orthorhombic Ce₂Te₅ [Cmcm, #63] was studied in r2SCAN+rVV10, where its single-layer thickness (outermost atoms, center to center) equals 18.51 Å, its centre-to-centre layer separation in the crystal equals 22.19 Å and its nearest atom-pair distance across the interlayer gap equals 4.33 Å.
Within r2SCAN meta-GGA, the (11-20) surface of ZnAl10O16 [R3m] (ending in half a plane of Al4O8 over ZnAl6O8, from the bulk band edges) is found to have an electron affinity χ of 2.05 eV.
A substitutional S impurity at the P site (SP) in triclinic BaP₈ [P1̄, #2] (lattice site 2i, frac. coords [0.1, 0.38, 0.67]) was studied in r2SCAN with HSE06 band edges, where its zero-phonon energy for hole capture at a centre of charge 0 equals 0.85 eV, its E_rel (h⁺ capture at q = 0) equals 0.56 eV, its avg. phonon energy (h⁺ capture at q = 0) equals 21 meV, its lower bound on the HR factor for hole capture at charge 0 equals 26.0 and its classical barrier ΔEb for non-radiative hole capture in the 0 charge state equals 0.04 eV.
Within r2SCAN meta-GGA, a substitutional In impurity at the Sn site complexed with an O monovacancy (InSn–VO) in romarchite (stannous oxide) is found to have a (+/-) thermodynamic transition level above the valence band edge of 0.30 eV.